{"formula": "Fe2CoPd", "sg": "P4/mmm, tetragonal", "case": "(110) surface, film thickness 7.8 Å", "xc": "DFT (PBE)", "DOS near EF (about ±0.2 eV) [states/eV per atom]": 0.853, "degree of spin polarisation around EF [%]": -60.63, "maximum local spin moment [μB]": 2.980}
{"formula": "RuCoCuAl3", "sg": "Amm2, orthorhombic", "xc": "PET-OMat-S (machine-learned potential)", "lowest optical-branch frequency at the BZ center (negative for an imaginary mode) [cm⁻¹]": 121.8}